Simulation summary

Mg$_{2}$PdAg (#225)
functional: DFT (r2SCAN)
wavelength at the reflectance minimum: 510 nm
dip reflectance: 50 %

SrIr4B4 (P42/n)
functional: DFT (r2SCAN)
C$_{11}$: 310 GPa
C$_{12}$: 149 GPa
C$_{13}$: 200 GPa
C$_{33}$: 381 GPa
C$_{44}$: 93.4 GPa
C$_{66}$: 106 GPa

B2 cadmium oxide
functional: DFT (r2SCAN)
R at λ = 450 nm: 22 %
R at λ = 550 nm: 23 %
R at λ = 633 nm: 23 %
R at λ = 650 nm: 23 %

TaMo (#11)
functional: DFT (r2SCAN)
interband ε$_{2}$ at 0.5 eV: 62
interband ε$_{2}$ at 0.75 eV: 41
interband ε$_{2}$ at 1 eV: 44
interband ε$_{2}$ at 1.25 eV: 39
interband ε$_{2}$ at 1.5 eV: 30
interband ε$_{2}$ at 2 eV: 24

VRhGa (#189)
functional: DFT (r2SCAN)
closest Rh–Ga contact distance: 2.53 Å
closest V–Rh contact distance: 2.61 Å

AlVTe$_{2}$O$_{8}$ (#14)
functional: r²SCAN+rVV10
Pugh's ductility index (B/G): 1.39
longitudinal wave speed c$_{L}$: 4.63 km s⁻¹
transverse elastic wave velocity v$_{t}$: 2.80 km s⁻¹
v$_{m}$: 3.10 km s⁻¹
Debye temperature (Θ$_{D}$): 396 K
κ$_{ph}$,min: 1.0 W/m·K

KAgUSe$_{3}$ (#63)
functional: r²SCAN+rVV10
magnetisation μ$_{0M}$: 0.14 T

Pb$_{3}$O$_{5}$ (#64)
functional: DFT (r2SCAN)
mean Bader effective charge Q$_{B}$ of Pb: 1.88 e
mean Bader effective charge Q$_{B}$ of O: -1.13 e